First-principles data

formula & case & method & remark & In 3d BE shift vs. mean In BE of the defect-free film [eV] \\
\hline
InGaZnO4 in a low-density amorphous state at 5.24 g/cm³ & In atom (with a share of the trapped electrons; neighbours O at 2.13, 2.14 and 2.29 Å; nearest metal In at 2.92 Å; 2.65 Å from the defect) at interstitial H (charge -1; as a hydroxyl; nearest metals Zn at 2.4 Å, Ga at 2.6 Å, In at 2.6 Å, In at 2.7 Å and Ga at 2.9 Å) & LAK ΔSCF on r²SCAN geometries & not checked against measurements; a learned potential made the glass; metals trap two of the electrons, and in HSE06 such forms are almost never as stable as charge +1; without the cell's charged background, about 0.2 eV higher per unit of positive charge & -0.16 \\